First-principles data

formula	system	functional	remark	residual dc resistivity [micro-ohm cm]
Ti60W15N25 as a non-crystalline solid	melt-quenched, atoms at rest	r2SCAN + Kubo-Greenwood on PBEsol geometries	this method missed its lab check on glasses; a learned potential made the glass	200